With DFT (PBEsol), we obtain for Ga2HgPdLa (space group No. 119) a B_0 of 94 GPa.

Calculations on PtAu (space group No. 59) with DFT (PBEsol) yield a B_0 of 226 GPa.

Calculations on NaK2RbI4 (space group No. 10) with PET-MAD-S 1.6 (machine-learned potential) yield a B_0 of 13 GPa.

Calculations on Ru5NbSi4 (space group No. 123) with HSE06 hybrid DFT yield a B_0 of 285 GPa.

Calculations on WZr2N3 (space group No. 164) with DFT (PBEsol) yield a B_0 of 305 GPa.

With DFT (PBEsol), we obtain for BaSr3S4 (space group No. 123) a B_0 of 51 GPa.

With DFT (PBEsol), we obtain for Co2NbB4 (space group No. 71) a B_0 of 309 GPa.

Calculations on ZnHg5Se2Te4 (space group No. 156) with PET-OMAD-S (machine-learned potential) yield a B_0 of 44 GPa.

With PET-OMAD-S (machine-learned potential), we obtain for AlCuBeSe3 (space group No. 8) a B_0 of 71 GPa.

Calculations on WTiN (space group No. 74) with PET-MAD-S 1.6 (machine-learned potential) yield a B_0 of 255 GPa.

Calculations on CsIF (space group I4/mmm) with SG4 yield a B_0 of 16 GPa.

With DFT (PBEsol), we obtain for BaCu2Si (space group Pmmn) a B_0 of 62 GPa.